{"formula": "single gas-phase pair of neutral Kr and Ta atoms", "case": "lowest state found, referenced to the free atoms", "xc": "scalar-relativistic Hartree-Fock", "remark": "not checked against measurements; lacks spin-orbit coupling, which matters here", "interaction energy (1.1 Å apart) [eV]": 149.1, "interaction energy (1.2 Å apart) [eV]": 100.7, "interaction energy (1.3 Å apart) [eV]": 68.49, "interaction energy (1.4 Å apart) [eV]": 47.15, "interaction energy (1.5 Å apart) [eV]": 32.83, "interaction energy (1.6 Å apart) [eV]": 23.01}
{"formula": "an isolated pair of neutral B and Zr atoms", "case": "lowest electronic state found, relative to the separate atoms", "xc": "scalar-relativistic PBE0", "remark": "not checked against measurements", "interaction energy (1.5 Å apart) [eV]": 0.197, "interaction energy (1.6 Å apart) [eV]": -1.198, "interaction energy (1.8 Å apart) [eV]": -2.402}
{"formula": "single gas-phase pair of neutral O and Ar atoms", "case": "lowest state found, referenced to the free atoms", "xc": "scalar-relativistic PBE0", "remark": "not checked against measurements", "interaction energy (0.8 Å apart) [eV]": 73.49, "interaction energy (0.9 Å apart) [eV]": 41.16, "interaction energy (1 Å apart) [eV]": 23.14, "interaction energy (1.1 Å apart) [eV]": 13.12, "interaction energy (1.2 Å apart) [eV]": 7.602, "interaction energy (1.3 Å apart) [eV]": 4.609}
{"formula": "single gas-phase pair of neutral Li and Cu atoms", "case": "lowest state found, referenced to the free atoms", "xc": "scalar-relativistic MP2", "remark": "not checked against measurements", "interaction energy (0.7 Å apart) [eV]": 64.42, "interaction energy (0.8 Å apart) [eV]": 37.80, "interaction energy (0.9 Å apart) [eV]": 22.65, "interaction energy (1 Å apart) [eV]": 13.90, "interaction energy (1.1 Å apart) [eV]": 8.667, "interaction energy (1.2 Å apart) [eV]": 5.388}
{"formula": "single gas-phase pair of neutral Ar and Ru atoms", "case": "lowest state found, referenced to the free atoms", "xc": "scalar-relativistic MP2", "remark": "not checked against measurements", "interaction energy (1.3 Å apart) [eV]": 30.94, "interaction energy (1.4 Å apart) [eV]": 20.55, "interaction energy (1.5 Å apart) [eV]": 13.70, "interaction energy (1.6 Å apart) [eV]": 9.040, "interaction energy (1.8 Å apart) [eV]": 4.016, "interaction energy (2 Å apart) [eV]": 1.681}
{"formula": "single gas-phase pair of neutral Cu and Rb atoms", "case": "lowest state found, referenced to the free atoms", "xc": "scalar-relativistic ωB97M-V", "remark": "not checked against measurements", "interaction energy (0.25 Å apart) [eV]": 10883.9, "interaction energy (0.3 Å apart) [eV]": 7110.4, "interaction energy (0.35 Å apart) [eV]": 4715.8, "interaction energy (0.4 Å apart) [eV]": 3279.2, "interaction energy (0.45 Å apart) [eV]": 2356.1, "interaction energy (0.5 Å apart) [eV]": 1716.1}
{"formula": "single gas-phase pair of neutral Cl and Ge atoms", "case": "lowest state found, referenced to the free atoms", "xc": "scalar-relativistic CCSD(T)", "remark": "not checked against measurements", "interaction energy (0.4 Å apart) [eV]": 1954.2, "interaction energy (0.45 Å apart) [eV]": 1439.3, "interaction energy (0.5 Å apart) [eV]": 1073.2, "interaction energy (0.6 Å apart) [eV]": 583.4, "interaction energy (0.7 Å apart) [eV]": 334.5, "interaction energy (0.8 Å apart) [eV]": 205.7}
{"formula": "an isolated pair of neutral F and Mo atoms", "case": "lowest electronic state found, relative to the separate atoms", "xc": "scalar-relativistic CCSD(T)", "remark": "not checked against measurements", "interaction energy (0.3 Å apart) [eV]": 2943.1, "interaction energy (0.35 Å apart) [eV]": 1999.9, "interaction energy (0.4 Å apart) [eV]": 1413.5, "interaction energy (0.45 Å apart) [eV]": 1031.7, "interaction energy (0.5 Å apart) [eV]": 767.7, "interaction energy (0.6 Å apart) [eV]": 425.2}
{"formula": "an isolated pair of neutral Sc and Bi atoms", "case": "lowest electronic state found, relative to the separate atoms", "xc": "scalar-relativistic LDA", "remark": "not checked against measurements; lacks spin-orbit coupling, which matters here", "interaction energy (1.1 Å apart) [eV]": 132.1, "interaction energy (1.2 Å apart) [eV]": 89.40, "interaction energy (1.3 Å apart) [eV]": 60.61, "interaction energy (1.4 Å apart) [eV]": 40.41, "interaction energy (1.5 Å apart) [eV]": 26.78, "interaction energy (1.6 Å apart) [eV]": 17.24}
{"formula": "single gas-phase pair of neutral Ni and Kr atoms", "case": "lowest state found, referenced to the free atoms", "xc": "scalar-relativistic PBE0", "remark": "not checked against measurements", "interaction energy (0.6 Å apart) [eV]": 902.4, "interaction energy (0.7 Å apart) [eV]": 528.0, "interaction energy (0.8 Å apart) [eV]": 299.1, "interaction energy (0.9 Å apart) [eV]": 173.3, "interaction energy (1 Å apart) [eV]": 104.4, "interaction energy (1.1 Å apart) [eV]": 64.81}
{"formula": "an isolated pair of neutral Rb and Tc atoms", "case": "lowest electronic state found, relative to the separate atoms", "xc": "scalar-relativistic r²SCAN", "remark": "not checked against measurements", "interaction energy (0.3 Å apart) [eV]": 9773.2, "interaction energy (0.4 Å apart) [eV]": 4635.8, "interaction energy (0.45 Å apart) [eV]": 3320.2, "interaction energy (0.5 Å apart) [eV]": 2367.2, "interaction energy (0.6 Å apart) [eV]": 1299.7, "interaction energy (0.7 Å apart) [eV]": 778.0}
{"formula": "an isolated pair of neutral N and O atoms", "case": "lowest electronic state found, relative to the separate atoms", "xc": "scalar-relativistic Hartree-Fock", "remark": "not checked against measurements", "interaction energy (0.6 Å apart) [eV]": 70.67, "interaction energy (0.7 Å apart) [eV]": 31.60, "interaction energy (0.8 Å apart) [eV]": 12.88, "interaction energy (0.9 Å apart) [eV]": 3.006, "interaction energy (1 Å apart) [eV]": -1.200}